{"formula": "ordered Ga0.75Al0.25As0.5Sb0.5", "sg": "P1, no. 1", "case": "Ga-site Ge (site 2 of 3), 1/12 substitution", "xc": "HSE06 hybrid DFT", "calculated gap between the highest occupied and lowest unoccupied levels [eV]": 0.000}
{"formula": "GaZn2NO2", "sg": "Cmc2_1, no. 36", "case": "Ga-site Cd, 1/6 substitution", "xc": "DD-RSH-CAM", "calculated gap between the highest occupied and lowest unoccupied levels [eV]": 1.796, "cell spin magnetic moment [Bohr magnetons]": 1, "largest atomic spin magnetic moment [Bohr magnetons]": 0.438}
{"formula": "In3GaTeSe3", "sg": "Pmn21", "case": "neutral Ga-on-Se antisite (site 3 of 3), 32-atom cell", "xc": "DD-r2SCANH", "calculated gap between the highest occupied and lowest unoccupied levels [eV]": 0.000, "largest atomic spin magnetic moment [Bohr magnetons]": 0.208}
{"formula": "ordered InAs0.5Sb0.5", "sg": "P1, no. 1", "xc": "MN12-SX", "calculated gap between the highest occupied and lowest unoccupied levels [eV]": 0.132}
{"formula": "Zn2Sn4Cd2O7N", "sg": "P1, no. 1", "case": "far configuration", "xc": "rVV10", "calculated gap between the highest occupied and lowest unoccupied levels [eV]": 0.000}
{"formula": "β-Al2TiO5", "sg": "Cmcm", "case": "Ni substituting for Al, 1 in 12", "xc": "BEEF-vdW", "calculated gap between the highest occupied and lowest unoccupied levels [eV]": 0.226}
{"formula": "Ga3In3P2As4", "sg": "P3m1, no. 156", "case": "In-site Hg (next to 4 P), 1/9 substitution", "xc": "N12", "calculated gap between the highest occupied and lowest unoccupied levels [eV]": 0.000}
{"formula": "HgCd5S4Te2", "sg": "P1, no. 1", "case": "neutral Hg on the Te site (next to 3 Cd and 1 Hg), calculated in a cell of 24 atoms", "xc": "GGA-PBEsol", "calculated gap between the highest occupied and lowest unoccupied levels [eV]": 0.127}
{"formula": "ordered Ga0.75Al0.25P0.5Sb0.5", "sg": "Pm, no. 6", "case": "neutral missing Ga atom (site 1 of 3), calculated in a cell of 32 atoms", "xc": "GGA-PBEsol", "calculated gap between the highest occupied and lowest unoccupied levels [eV]": 0.000}
{"formula": "Cd5MgTe6", "sg": "P-4m2, no. 115", "case": "neutral native Cd interstitial, calculated in a cell of 24 atoms", "xc": "HSE06 hybrid DFT", "calculated gap between the highest occupied and lowest unoccupied levels [eV]": 0.000}
{"formula": "SnGe4Si7", "sg": "P3m1, no. 156", "case": "neutral Sn on the Si site (site 5 of 7), calculated in a cell of 36 atoms", "xc": "GGA-PBEsol", "calculated gap between the highest occupied and lowest unoccupied levels [eV]": 0.000}
{"formula": "Fe2P2O7", "sg": "C2/m, no. 12", "xc": "SCAN0", "calculated gap between the highest occupied and lowest unoccupied levels [eV]": 5.252, "largest atomic spin magnetic moment [Bohr magnetons]": 3.743}
{"formula": "SnAg2MgSe4", "sg": "I-42m, no. 121", "xc": "HISS", "calculated gap between the highest occupied and lowest unoccupied levels [eV]": 1.547}
{"formula": "BiGaPd2Ti2", "sg": "I-42d, no. 122", "case": "neutral Ti on the Pd site, calculated in a cell of 24 atoms", "xc": "RS-DDH", "calculated gap between the highest occupied and lowest unoccupied levels [eV]": 0.000, "cell spin magnetic moment [Bohr magnetons]": 4, "largest atomic spin magnetic moment [Bohr magnetons]": 1.020}
{"formula": "AlB2As3", "sg": "P3m1", "case": "Si substituting for As (next to 3 Al and 1 B), 1 in 27", "xc": "DFT-LDA", "calculated gap between the highest occupied and lowest unoccupied levels [eV]": 0.000}
{"formula": "TiVO3", "sg": "R-3", "case": "Sn substituting for Ti, 1 in 8", "xc": "GGA-PBEsol", "calculated gap between the highest occupied and lowest unoccupied levels [eV]": 0.148}
{"formula": "RbCuC2", "sg": "P42/mmc", "case": "neutral Cu vacancy, 32-atom cell", "xc": "M05-2X", "calculated gap between the highest occupied and lowest unoccupied levels [eV]": 3.161, "cell spin magnetic moment [Bohr magnetons]": 1, "largest atomic spin magnetic moment [Bohr magnetons]": 0.332}
{"formula": "ZrIBr2", "sg": "Amm2, no. 38", "case": "Br-site S (site 1 of 3), 1/16 substitution", "xc": "r2SCAN+D3(BJ)", "calculated gap between the highest occupied and lowest unoccupied levels [eV]": 0.000}
{"formula": "GaIn6As6Sb", "sg": "Cm, no. 8", "case": "As-site Si (site 2 of 6), 1/18 substitution", "xc": "GGA-PBEsol", "calculated gap between the highest occupied and lowest unoccupied levels [eV]": 0.000}
{"formula": "In3AlN4", "sg": "P3m1", "xc": "DFT-LDA", "calculated gap between the highest occupied and lowest unoccupied levels [eV]": 0.069}
{"formula": "ordered In0.25Ga0.75As0.5Sb0.5", "sg": "Cm, no. 8", "xc": "GGA-PBEsol", "calculated gap between the highest occupied and lowest unoccupied levels [eV]": 0.000}
{"formula": "Si6CGe5", "sg": "P1, no. 1", "case": "neutral missing Si atom (site 2 of 3), calculated in a cell of 36 atoms", "xc": "r2SCAN+rVV10", "calculated gap between the highest occupied and lowest unoccupied levels [eV]": 0.000}
{"formula": "ordered In0.5Ga0.125Al0.375N", "sg": "Cm, no. 8", "case": "neutral missing In atom (site 4 of 4), calculated in a cell of 32 atoms", "xc": "HSE06 hybrid DFT", "remark": "doubtful: the moment doesn't fit the electron count, so bands are partly filled on this k-mesh", "calculated gap between the highest occupied and lowest unoccupied levels [eV]": 0.000, "cell spin magnetic moment [Bohr magnetons]": 2, "largest atomic spin magnetic moment [Bohr magnetons]": 0.679}
{"formula": "PbSn4STe4", "sg": "I4/mmm", "case": "Sb substituting for Sn (next to 6 Te), 12.5% Sb", "xc": "GGA-PBEsol", "calculated gap between the highest occupied and lowest unoccupied levels [eV]": 0.000}
{"formula": "hexagonal perovskite Ru2LaBa3O9", "case": "neutral Ru on the Ba site (9-fold site), calculated in a cell of 30 atoms", "xc": "r2SCAN meta-GGA", "remark": "doubtful: the cell's symmetry or starting geometry may have kept it from a lower structure", "calculated gap between the highest occupied and lowest unoccupied levels [eV]": 0.000}
{"formula": "Cd2HgSe3", "sg": "R3", "case": "In substituting for Cd (site 1 of 2), 1 in 8", "xc": "GGA-PBEsol", "calculated gap between the highest occupied and lowest unoccupied levels [eV]": 0.000}
{"formula": "SnIn5Sb3Te", "sg": "P1, no. 1", "xc": "rev-vdW-DF2", "calculated gap between the highest occupied and lowest unoccupied levels [eV]": 0.000}
{"formula": "TaCl3Br", "sg": "Immm, no. 71", "case": "neutral missing Cl atom (1-fold site), calculated in a cell of 30 atoms", "xc": "PBE0", "calculated gap between the highest occupied and lowest unoccupied levels [eV]": 1.594, "cell spin magnetic moment [Bohr magnetons]": 1, "largest atomic spin magnetic moment [Bohr magnetons]": 0.362}
{"formula": "In5GaP5Sb", "sg": "Pmm2", "case": "neutral P vacancy (site 4 of 5), 24-atom cell", "xc": "HSE06 hybrid DFT", "calculated gap between the highest occupied and lowest unoccupied levels [eV]": 0.000}
{"formula": "Ga2Al2AsSb3", "sg": "Cm", "case": "neutral Ga interstitial, 48-atom cell", "xc": "GGA-PBEsol", "remark": "doubtful: it relaxed to a cell whose proportions differ from the given one's by over 8%", "calculated gap between the highest occupied and lowest unoccupied levels [eV]": 0.000}
{"formula": "Cd7ZnS2Se6", "sg": "Pm", "case": "As substituting for S (next to 3 Cd and 1 Zn), 1 in 4", "xc": "DFT-LDA", "calculated gap between the highest occupied and lowest unoccupied levels [eV]": 0.000}
{"formula": "double perovskite TaAlSr2O6", "case": "Sr-site In, 25% In-doped", "xc": "AM05", "calculated gap between the highest occupied and lowest unoccupied levels [eV]": 0.000}